{"compound": "double perovskite La2NiPtO6(0 1 1) surface", "method": "r²SCAN", "surface energy [J/m2]": 1.4}
{"compound": "monoclinic Mg8Sn8Sb15S", "space_group": "C2, no. 5", "method": "HSEsol", "net moment [μB/atom]": 0.0}